DFT results

Formula  System  Method  Remark  Result
adsorbate-free Ru(0001)  C atom (in C13H17HfO; bonded to H, 2 C and Hf; one of 6 alike) of reacted Hf(MeCp)2Me(OMe) (split into C13H17HfO (on Ru) and CH3 (on Ru)), surface concentration Γ = 0.63 nm⁻²  r²SCAN on r²SCAN+rVV10 geometries  other products may be lower  Bader effective charge of carbon in the ground state -0.16 e; highest minus lowest initial-state C 1s core-level shift (CLS) among like atoms 0.25 eV
adsorbate-free Rh(111)  C atom (bonded to 3 H and C) of intact adsorbed acetic acid, surface concentration Γ = 1.01 nm⁻²  r²SCAN on r²SCAN+rVV10 geometries  the hole is probably overscreened in this small cell; a charge-transfer final state, so the main line may lie higher  Bader charge on C in the core-hole state, including the charge of the hole -1.10 e; Bader electrons gained by the adsorbate upon core-hole creation (overestimates the charge transfer) 0.50
adsorbate-free Mo(110)  C atom (in C8H10O2Ru; bonded to 2 H, C and Ru; one of 2 alike) of reacted tricarbonyl(2,3-dimethylbutadiene)ruthenium (split into C8H10O2Ru (on Mo) and CO (on Mo)), surface concentration Γ = 0.89 nm⁻²  r²SCAN on r²SCAN+rVV10 geometries  other products may be lower  Bader effective charge of carbon in the ground state -0.24 e; Bader charge on C in the core-hole state, including the charge of the hole -1.22 e; Bader electrons gained by the adsorbate upon core-hole creation (overestimates the charge transfer) 0.77
clean MgO(100) slab  C atom (bonded to 3 H and Al; one of 2 alike) of intact adsorbed AlMe2Cl, surface concentration Γ = 0.71 nm⁻²  r²SCAN on r²SCAN+rVV10 geometries  -  Bader effective charge of carbon in the ground state -0.72 e; Bader charge on C in the core-hole state, including the charge of the hole -1.36 e; Bader electrons gained by the adsorbate upon core-hole creation (overestimates the charge transfer) 0.10
gaseous 1-methylcyclopentadiene (MeCpH)  C atom (bonded to H and 2 C; C-C 1.35 to 1.46 Å; the higher in binding energy of 2 such), molecule in vacuo  r²SCAN on r²SCAN+rVV10 geometries  -  Bader effective charge of carbon in the ground state -0.07 e; Bader charge on C in the core-hole state, including the charge of the hole -1.20 e
β-Si3N4(0001) with 6.0 NH2 and 6.0 NH per nm²  C atom (in C10H24MoN3; bonded to 3 H and C; one of 6 alike) of the adsorbed product of the step N-H* + Mo(NtBu)2(NMe2)2 → N-Mo(NtBu)2(NMe2)* + HNMe2, coverage 0.67 per nm²  r²SCAN on r²SCAN+rVV10 geometries  the product may have lower forms  Bader effective charge of carbon in the ground state 0.01 e; Bader charge on C in the core-hole state, including the charge of the hole -1.09 e; Bader electrons gained by the adsorbate upon core-hole creation (overestimates the charge transfer) 0.14; highest minus lowest initial-state C 1s core-level shift (CLS) among like atoms 0.22 eV
Ir(111)-(2×2)-O (θ = 1/4, fcc sites)  C atom (bonded to 3 H and Si; one of 3 alike) of intact adsorbed SiMe3Cl, surface concentration Γ = 0.98 nm⁻²  r²SCAN on r²SCAN+rVV10 geometries  at best metastable, as a reacted form is lower  Bader effective charge of carbon in the ground state -0.70 e; highest minus lowest initial-state C 1s core-level shift (CLS) among like atoms 0.18 eV
AlN(0001) slab with a mixed top termination of 75% Al–NH2 and 25% Al–NH3  C atom (bonded to H, O and 2 C) of intact adsorbed AlMe2(OiPr), surface concentration Γ = 1.00 nm⁻²  r²SCAN on r²SCAN+rVV10 geometries  the slab has an unscreened polarization field  Bader effective charge of carbon in the ground state 0.61 e; Bader charge on C in the core-hole state, including the charge of the hole -0.52 e; Bader electrons gained by the adsorbate upon core-hole creation (overestimates the charge transfer) 0.09